Computed values

Q: What does r2SCAN meta-GGA give for YNb2Ga2 (I4/mmm)?
A: The yttrium electric field gradient (V$_{zz}$) is -1.46 ×10²¹ V/m², the electric field gradient asymmetry η at the yttrium nucleus is 0.00, the niobium electric field gradient (V$_{zz}$) is -3.60 ×10²¹ V/m², the electric field gradient asymmetry η at the niobium nucleus is 0.00, the Nb quadrupolar coupling magnitude is 27.9 MHz and the position of the highest-frequency peak in the niobium NQR spectrum is 4.64 MHz.

Task: estimate the r2SCAN meta-GGA result for MgAg$_5$S$_4$ (Immm).
Answer: magnesium electric field gradient (V$_{zz}$) 0.79 ×10²¹ V/m², electric field gradient asymmetry η at the magnesium nucleus 0.80, Mg quadrupolar coupling magnitude 3.79 MHz and position of the highest-frequency peak in the magnesium NQR spectrum 1.04 MHz

Task: estimate the r2SCAN meta-GGA result for Rh2Pt2Zn (C2/m).
Answer: rhodium electric field gradient (V$_{zz}$) -3.97 ×10²¹ V/m², electric field gradient asymmetry η at the rhodium nucleus 0.84, zinc electric field gradient (V$_{zz}$) -1.00 ×10²¹ V/m², electric field gradient asymmetry η at the zinc nucleus 0.03, Zn quadrupolar coupling magnitude 2.95 MHz and position of the highest-frequency peak in the zinc NQR spectrum 0.885 MHz

Q: What does r2SCAN meta-GGA give for Zn$_2$Au$_4$Pu$_3$ (C2/m)?
A: The zinc electric field gradient (V$_{zz}$) is 7.54 ×10²¹ V/m², the electric field gradient asymmetry η at the zinc nucleus is 0.19, the Zn quadrupolar coupling magnitude is 22.3 MHz and the position of the highest-frequency peak in the zinc NQR spectrum is 6.63 MHz.

Q: What does r2SCAN meta-GGA give for In$_3$RuLa$_2$ (P6$_3$/mmc)?
A: The lanthanum electric field gradient (V$_{zz}$) is 8.63 ×10²¹ V/m², the electric field gradient asymmetry η at the lanthanum nucleus is 0.00, the La quadrupolar coupling magnitude is 43.0 MHz, the position of the highest-frequency peak in the lanthanum NQR spectrum is 9.21 MHz, the ruthenium electric field gradient (V$_{zz}$) is 4.28 ×10²¹ V/m² and the electric field gradient asymmetry η at the ruthenium nucleus is 0.00.

Q: What does r2SCAN meta-GGA give for Dy$_4$Na$_5$Si$_4$O$_{16}$F (I-4)?
A: The silicon electric field gradient (V$_{zz}$) is 1.24 ×10²¹ V/m², the electric field gradient asymmetry η at the silicon nucleus is 0.27, the fluorine electric field gradient (V$_{zz}$) is -4.18 ×10²¹ V/m² and the electric field gradient asymmetry η at the fluorine nucleus is 0.00.

Q: What does r2SCAN meta-GGA give for CrVS3 (R-3)?
A: The chromium electric field gradient (V$_{zz}$) is 0.48 ×10²¹ V/m², the electric field gradient asymmetry η at the chromium nucleus is 0.62, the Cr quadrupolar coupling magnitude is 1.73 MHz, the position of the highest-frequency peak in the chromium NQR spectrum is 0.918 MHz, the vanadium electric field gradient (V$_{zz}$) is 3.91 ×10²¹ V/m² and the electric field gradient asymmetry η at the vanadium nucleus is 0.99.

Task: estimate the r2SCAN meta-GGA result for Na4SnO3 (Cc).
Answer: tin electric field gradient (V$_{zz}$) -17.1 ×10²¹ V/m² and electric field gradient asymmetry η at the tin nucleus 0.18